Computed values

When tetragonal FePt6Rh (P4/mmm, #123) is calculated with r²SCAN, the shear modulus is 92.2 GPa, the elastic modulus is 247 GPa, the lateral contraction ratio ν is 0.34, the mass density is 18.6 g cm⁻³, the bulk modulus −V(∂P/∂V) is 253 GPa and the elastic anisotropy index Aᵁ is 0.44.

When orthorhombic LaMg4Pt2Sr (Amm2, #38) is calculated with r²SCAN, the shear modulus is 26.5 GPa, the elastic modulus is 68.3 GPa, the lateral contraction ratio ν is 0.29, the mass density is 6.19 g cm⁻³, the bulk modulus −V(∂P/∂V) is 53.3 GPa and the elastic anisotropy index Aᵁ is 0.54.

When monoclinic MnNiP4 (P2/m, #10) is calculated with r²SCAN, the shear modulus is 135 GPa, the elastic modulus is 320 GPa, the lateral contraction ratio ν is 0.18, the mass density is 5.02 g cm⁻³, the bulk modulus −V(∂P/∂V) is 164 GPa and the elastic anisotropy index Aᵁ is 0.71.

We ran r²SCAN on HfCo6P4 (P-6m2) and found that its shear modulus is 107 GPa, its elastic modulus is 277 GPa, its lateral contraction ratio ν is 0.30, its mass density is 8.73 g cm⁻³, its bulk modulus −V(∂P/∂V) is 227 GPa and its elastic anisotropy index Aᵁ is 0.11.

We ran r²SCAN+U on rhombohedral FeO2Pt (R-3m, #166) and found that its shear modulus is 78.4 GPa, its elastic modulus is 208 GPa, its lateral contraction ratio ν is 0.33, its mass density is 10.1 g cm⁻³, its bulk modulus −V(∂P/∂V) is 186 GPa and its elastic anisotropy index Aᵁ is 1.2.

When tetragonal As2Ni4Sc (P42/mnm, #136) is calculated with r²SCAN, the shear modulus is 65.0 GPa, the elastic modulus is 173 GPa, the lateral contraction ratio ν is 0.33, the mass density is 7.75 g cm⁻³, the bulk modulus −V(∂P/∂V) is 169 GPa and the elastic anisotropy index Aᵁ is 0.20.

We ran r²SCAN+rVV10 on triclinic C4F9KO3S (P-1, #2) and found that its shear modulus is 7.9 GPa, its elastic modulus is 20.7 GPa, its lateral contraction ratio ν is 0.31, its mass density is 2.51 g cm⁻³, its bulk modulus −V(∂P/∂V) is 17.9 GPa and its elastic anisotropy index Aᵁ is 1.0.

When monoclinic CuIr2Rh (C2/m, #12) is calculated with r²SCAN, the shear modulus is 149 GPa, the elastic modulus is 382 GPa, the lateral contraction ratio ν is 0.28, the mass density is 16.9 g cm⁻³, the bulk modulus −V(∂P/∂V) is 294 GPa and the elastic anisotropy index Aᵁ is 0.45.